With PBEsol, we obtain for neutral V_Mn in Cr2MnSe4 (space group #2) (28-atom cell) (remark: doubtful: the moment doesn't fit the electron count, so bands are partly filled on this k-mesh) a calculated gap between filled and empty levels of 0.000 eV. Calculations on P_S (next to 2 Cr) in CrLaS3 (space group #62) (1 in 24) with PBEsol yield a calculated gap between filled and empty levels of 0.000 eV. Calculations on ordered In1.5Al1.5N2P (space group #1) with LDA yield a calculated gap between filled and empty levels of 0.000 eV. Calculations on Fe substituting for Mo (site 2 of 3) in WMo3S2Se6 (space group Pmm2) (1 in 6) with LDA yield a calculated gap between filled and empty levels of 0.000 eV. With HSE06, we obtain for Si_P (3-fold site) in Zn2Cu2Ca3P4 (space group #164) (1 in 12) a calculated gap between filled and empty levels of 0.000 eV. Calculations on Bi substituting for Si in Mg4TiSiO8 (space group C2/m) (1 in 4) with DD-PBE0 yield a calculated gap between filled and empty levels of 2.168 eV, a net spin moment of the cell of 1 μB and a largest spin moment on one atom of 0.222 μB. Calculations on neutral V_Bi in BiAuLa (space group #194) (36-atom cell) with vdW-DF2 yield a calculated gap between filled and empty levels of 0.000 eV. Calculations on S_Br (site 2 of 2) in Cs4HClBr2 (space group #10) (1 in 8) with DD-r2SCANH yield a calculated gap between filled and empty levels of 3.409 eV, a net spin moment of the cell of 1 μB and a largest spin moment on one atom of 0.911 μB. With HSEsol, we obtain for KAgOsCl6 (space group P312) a calculated gap between filled and empty levels of 1.641 eV and a largest spin moment on one atom of 1.592 μB. With PBEsol, we obtain for neutral V_W (next to 6 Te) in W3Se2Te4 (space group #187) (36-atom cell) a calculated gap between filled and empty levels of 0.000 eV. With HSE06, we obtain for Li_Mg in PbMgKCs (space group #11) (1 in 8) (remark: doubtful) a calculated gap between filled and empty levels of 0.195 eV. Calculations on Te_Bi in hexagonal potassium bismuthide (space group #194) (1 in 6) with LDA yield a calculated gap between filled and empty levels of 0.000 eV. Calculations on Mo_Mg in orthorhombic magnesium silicon nitride (1 in 8) with DD-PBE0 yield a calculated gap between filled and empty levels of 2.601 eV, a net spin moment of the cell of 2 μB and a largest spin moment on one atom of 1.148 μB. With PBEsol, we obtain for neutral Sb_i in CdKSbCl6 (space group #149) (27-atom cell) a calculated gap between filled and empty levels of 0.570 eV. With r2SCAN0, we obtain for Bi_Mg in B4 magnesium selenide (1 in 24) a calculated gap between filled and empty levels of 2.347 eV, a net spin moment of the cell of 1 μB and a largest spin moment on one atom of 0.394 μB. With PBEsol, we obtain for Au_Hg (site 2 of 2) in ordered Cd0.5Hg0.5Te (space group #156) (1 in 8) (remark: doubtful: the moment doesn't fit the electron count, so bands are partly filled on this k-mesh) a calculated gap between filled and empty levels of 0.000 eV. Calculations on Hg substituting for Cd (site 4 of 7) in Cd7SSe2Te4 (space group Cm) (1 in 14) with LDA yield a calculated gap between filled and empty levels of 0.097 eV. Calculations on As_Zn in stannite-type ZnCu2SiTe4 (1 in 4) with PBEsol yield a calculated gap between filled and empty levels of 0.000 eV. Calculations on neutral Hf_Pt in AlPt2Hf2Sb (space group #43) (24-atom cell) with r2SCAN yield a calculated gap between filled and empty levels of 0.000 eV. Calculations on Si_Co in AlCoMn2 (space group #216) (1 in 8) with HSE06 yield a calculated gap between filled and empty levels of 0.000 eV, a net spin moment of the cell of 69 μB and a largest spin moment on one atom of 3.947 μB. Calculations on Ge_In (site 3 of 6) in GaIn6P3As4 (space group #160) (5.56% Ge) with r2SCAN yield a calculated gap between filled and empty levels of 0.000 eV. With revTPSS, we obtain for neutral Te_i in ordered GeS0.125Se0.75Te0.125 (space group #1) (32-atom cell) a calculated gap between filled and empty levels of 0.000 eV. With HSE06, we obtain for W substituting for Al in Ti4AlN3 (space group P63/mmc) (12.5% W) a calculated gap between filled and empty levels of 0.000 eV. Calculations on neutral V_Te (site 3 of 5) in Sn2Ge4SeTe5 (space group #1) (24-atom cell) with mTASK yield a calculated gap between filled and empty levels of 0.000 eV.